Task: estimate the HSE06 ΔSCF on r2SCAN+rVV10 geometries result for a surface Mg atom (bonded to 5 O, and to Cl of the adsorbate; 0.1 Å above the adsorbate-free surface's top heavy atom; one of 3 alike) beside intact adsorbed Si2Cl6 on bare MgO(100) (coverage 0.71 per nm²) (remark: its lab check passed, but had no case like this; a bond of the surface opens).
Answer: Mg 2p3/2 chemical shift referenced to the substrate's own Mg 2p3/2 line 0.80 eV